DFT results

Sr(BF4)2 (space group I4/m); r2SCAN; ΔH_f -3.47 eV per atom; vs experimental value: Sr(BF4)2 (phase not stated): formation enthalpy -3.63 eV/atom (298 K)
ThMgIr (space group P-62m); r2SCAN; ΔH_f -0.74 eV per atom